{"compound": "cubic magnesium cadmium telluride (Mg3CdTe4)", "space_group": "No. 215", "system": "Mg-site Ru, chemically ordered alloy", "method": "DD-RSH-CAM", "distance from the Ru atom to its nearest neighbour, Te (charge +2) [Å]": 2.52, "displacement of the Ru atom from the lattice site (charge +2) [Å]": 0.02, "distance from the Ru atom to its nearest neighbour, Te (charge +1) [Å]": 2.71, "displacement of the Ru atom from the lattice site (charge +1) [Å]": 0.00, "distance from the Ru atom to its nearest neighbour, Te (charge 0) [Å]": 2.78, "displacement of the Ru atom from the lattice site (charge 0) [Å]": 0.00}